DFT results

Formula	Symmetry	Theory	Result
BaZnGa3	I-4m2	HSE06	calculated band gap 0.00 eV
RbNaZn2P2	P4mm	WC	calculated smallest direct gap 0.547 eV